Simulation summary

Ac2CdO4 in I4/mmm by r2SCAN meta-GGA => calculated Kane parameter E_p for the transition across the lowest direct bandgap 0.00 eV